First-principles data

formula, space group, system, lab value, theory, remark, result
Ba3Ge4, Immm, at 6 GPa, -, r2SCAN meta-GGA, -, lattice parameter along the a axis 4.111 Å; b lattice parameter 4.866 Å; unit cell dimension c 18.94 Å; D_calc 6.157 g/cm^3; mean nearest-neighbour (NN) spacing 2.849 Å; minimum first-shell distance around Ge 2.477 Å
MnSn6, Cmcm, -, -, mBEEF, doubtful: it includes the strain energy of another functional's geometry, E_form 0.1 eV per atom
IrTe₆Br₃, "R-3c, No. 167", uniaxially strained by +1.5% along [0001], -, HSE06@PBE, -, calculated band gap 1.5 eV
Al₄Li₃La₂Mg, "P-4m2, No. 115", same cell size and shape as MgLa₂Zn₃Al₄, -, r2SCAN meta-GGA, -, K0 62 GPa
Cs2CuRhF6, Fm-3m, -, -, DFT (PBEsol), -, mh* (harmonic average over directions) 1.175 m0; GH 11.16 GPa; E_VRH 31.75 GPa; single-crystal elastic constant C11 69.83 GPa; single-crystal elastic constant C12 66.69 GPa
ordered Hf₀.₇₅Zr₀.₂₅S₂, "R-3m, No. 166", uniaxially strained by +3.6% along [1-100], -, HSE06+D3, -, calculated band gap 1.8 eV
WPO₄, "Cmcm, No. 63", at 15 gigapascals, -, N12, "doubtful: the cells may be in different spin or electronic states, so their differences needn't come from the stated change", K0 210 GPa
epsilon-plutonium, "Im-3m, No. 229", -, "bulk modulus 21 GPa (ε (bcc), 850 K)", DFT (PBEsol), not the ground state, K0 48 GPa